| Formula | System | Theory | Remark | Result |
|---|---|---|---|---|
| normal-density SiO2 continuous random network generated by bond switching | reaction Si-O + HCl → Si-Cl + H-O of one molecule with one Si-O bond, attack on Si bonded to 4 O, cleaving one typical 1.62 Å bond to O that bridges 2 Si at 156° | r²SCAN+rVV10 | barely checked against measurements; the glass is a bond-switching model; probably about 0.2 eV too low, to judge by coupled cluster on molecules; the attacked bond doesn't fully break | E(TS) − E(free molecule) − E(empty glass) 1.70 eV; barrier to reaction from the molecule's energetically most favourable state beside the bond 2.12 eV |
| non-crystalline GeO2 | reaction Ge-O + NH3 → Ge-NH2 + H-O of one molecule with one Ge-O bond, lowest of all such bonds tested | r²SCAN on r²SCAN+rVV10 geometries | barely checked against measurements; a learned potential made the glass; probably about 0.2 eV too low, to judge by coupled cluster on molecules; not counting bonds whose product is barely a minimum | E(TS) − E(free molecule) − E(empty glass) 0.14 eV |
| porous organosilicate glass (SiCOH) with two methyl groups to three Si (modelled as Si27C18O45H54) | reaction Si-O + CH3OH → Si-OCH3 + H-O of one molecule with one Si-O bond, at one 1.61 Å bond picked as typical, with the attacked Si bonded to 4 O, and the leaving O to 2 Si at an angle of 143° to the bond | r²SCAN on r²SCAN+rVV10 geometries | barely checked against measurements; the glass is a bond-switching model; probably about 0.2 eV too low, to judge by coupled cluster on molecules; the highest of 2 saddles | E(TS) − E(free molecule) − E(empty glass) 1.55 eV; barrier to reaction from the molecule's energetically most favourable state beside the bond 1.83 eV |
| non-crystalline SrTiO3 | reaction Sr-O + NH3 → Sr-NH2 + H-O of one molecule with one Sr-O bond, at one typical 2.5 Å bond of the attacked SrO8 unit, leaving-group O attached to 1 Ti and 3 Sr, its other bonds at 94°, 106° and 114° to this one | r²SCAN+rVV10 | barely checked against measurements; a learned potential made the glass; other bonds change too; probably about 0.2 eV too low, to judge by coupled cluster on molecules; the search is unsure in glasses with a metal | E(TS) − E(free molecule) − E(empty glass) 1.50 eV; barrier to reaction from the molecule's energetically most favourable state beside the bond 0.79 eV |
| amorphous Y2O3 | reaction Y-O + NH3 → Y-NH2 + H-O of one molecule with one Y-O bond, at one 2.44 Å bond picked as typical, with the attacked Y bonded to 6 O, and the leaving O to 4 Y at angles of 100°, 106° and 142° to the bond | rev-vdW-DF2 on r²SCAN+rVV10 geometries | barely checked against measurements; a learned potential made the glass; other bonds change too; probably about 0.2 eV too low, to judge by coupled cluster on molecules; the search is unsure in glasses with a metal; the attacked bond doesn't fully break; counted from a lower form of the glass | E(TS) − E(free molecule) − E(empty glass) 1.63 eV |
| non-crystalline InGaZnO4 | reaction In-O + H2 → In-H + H-O of one molecule with one In-O bond, one typical site: 2.19 Å bond, attacked In with 6 O neighbors, leaving O with 4 In neighbors, angles to the bond 108°, 112° and 139° | rev-vdW-DF2 on r²SCAN+rVV10 geometries | barely checked against measurements; a learned potential made the glass; other bonds change too; probably about 0.2 eV too low, to judge by coupled cluster on molecules; the search is unsure in glasses with a metal; reducing the cations instead may be far more favourable | E(TS) − E(free molecule) − E(empty glass) 1.57 eV; barrier to reaction from the molecule's energetically most favourable state beside the bond 0.86 eV |
| non-crystalline GeS2 | reaction Ge-S + H2S → Ge-SH + H-S of one molecule with one Ge-S bond, attack on the Ge of an GeS3 unit at one 2.15 Å bond chosen for a low saddle point, leaving S shared by 2 Ge with a bridging angle of 105° | r²SCAN+rVV10 | barely checked against measurements; a learned potential made the glass; probably about 0.2 eV too low, to judge by coupled cluster on molecules; the attacked bond doesn't fully break | E(TS) − E(free molecule) − E(empty glass) -0.30 eV; barrier to reaction from the molecule's energetically most favourable state beside the bond 0.82 eV |
| amorphous Si3N4 with 4.3 NH2 and 4.3 NH per nm² | etch step (*N)3Si(NH2) + HF(g) + NH3(g) → (*N)3SiF + NH3(g) + NH3(g) (HF replacing NH2, with NH3 as the proton's relay), at the Si that starts bonded to N at 1.73, N at 1.73, N at 1.79 and N at 1.79 Å, whose 1.73 Å bond breaks, 1.16 nm² cell | RPBE//r²SCAN+rVV10 | r2SCAN+rVV10 missed its lab check on barriers; its edge-sharing tetrahedra may be unusually reactive; one patch of a glass that a learned potential made; one site of one small amorphous model; the surface is metastable, as it has a lower form | ΔE‡ measured from the separated reactants 0.37 eV; transition-state energy relative to the adsorbed products 1.58 eV |
| clean InN(0001)-2×2 with In adatoms | reaction NH3(g) → NH2* + H* (dissociative adsorption; NH2 goes to the In rest atom and H to the In adatom) at an adatom and the nearest rest atom (bare In and bare In), 1.30 nm² cell | rev-vdW-DF2//r²SCAN+rVV10 | r2SCAN+rVV10 missed its lab check on barriers; its electronic state is in doubt; the path was followed in a higher electronic state | apparent barrier referenced to separated reactants 0.24 eV; reverse barrier height Eb,rev 1.46 eV |
| non-crystalline Na2Si2O5 | reaction Na-O + H2 → Na-H + H-O of one molecule with one Na-O bond, lowest of all such bonds tested | PBE0-D3(BJ) on r²SCAN+rVV10 geometries | barely checked against measurements; a learned potential made the glass; probably about 0.2 eV too low, to judge by coupled cluster on molecules; the search is unsure in glasses with a metal; the attacked bond doesn't fully break | E(TS) − E(free molecule) − E(empty glass) 0.83 eV |
| non-crystalline Hf2Si2O5N2 | reaction Hf-N + HCl → Hf-Cl + H-N of one molecule with one Hf-N bond, lowest of all such bonds tested | r²SCAN on r²SCAN+rVV10 geometries | barely checked against measurements; a learned potential made the glass; probably about 0.2 eV too low, to judge by coupled cluster on molecules; the search is unsure in glasses with a metal; the molecule may have easier ways to react; the attacked bond doesn't fully break | E(TS) − E(free molecule) − E(empty glass) 1.05 eV |
| a-SiC:H (42 at.% H, Si40C44H60) | reaction Si-H + H2S → Si-SH + H2 of one molecule with one Si-H bond, at one 1.49 Å Si–H bond selected for a low transition-state energy, attacked Si coordinated by 1 H and 3 C, leaving H by 1 Si | rev-vdW-DF2 on r²SCAN+rVV10 geometries | barely checked against measurements; the glass is a bond-switching model; probably about 0.2 eV too low, to judge by coupled cluster on molecules | E(TS) − E(free molecule) − E(empty glass) 1.41 eV; barrier to reaction from the molecule's energetically most favourable state beside the bond 1.38 eV |
| amorphous SnO2 | reaction Sn-O + H2O → Sn-OH + H-O of one molecule with one Sn-O bond, lowest found in a search over such bonds | rev-vdW-DF2 on r²SCAN+rVV10 geometries | barely checked against measurements; a learned potential made the glass; probably about 0.2 eV too low, to judge by coupled cluster on molecules; the search is unsure in glasses with a metal; the molecule may have easier ways to react; the attacked bond doesn't fully break | E(TS) − E(free molecule) − E(empty glass) -0.32 eV |
| non-crystalline Ta3N5 | reaction Ta-N + H2 → Ta-H + H-N of one molecule with one Ta-N bond, one typical site: 2.01 Å bond, attacked Ta with 6 N neighbors, leaving N with 4 Ta neighbors, angles to the bond 87°, 94° and 152° | r²SCAN on r²SCAN+rVV10 geometries | barely checked against measurements; a learned potential made the glass; probably about 0.2 eV too low, to judge by coupled cluster on molecules; the search is unsure in glasses with a metal; the attacked bond doesn't fully break | E(TS) − E(free molecule) − E(empty glass) 2.06 eV; barrier to reaction from the molecule's energetically most favourable state beside the bond 1.61 eV |